Simulation summary

Calculations on fluorine on the tellurium site (F(Te)) in cubic CdTe (charge +1) with DFT-r2SCAN yield a mean Bader charge on 2 Cd atoms at 2.2 Å from the defect centre of 0.81 e, a mean Bader charge on 4 Te atoms at 4.0 Å from the defect centre of -0.59 e, a mean Bader charge on 2 Cd atoms at 4.1 Å from the defect centre of 0.59 e, a mean Bader charge on 2 Te atoms at 4.5 Å from the defect centre of -0.60 e, a mean Bader charge on 2 Cd atoms at 4.7 Å from the defect centre of 0.59 e and a mean Bader charge on 2 Te atoms at 4.8 Å from the defect centre of -0.58 e.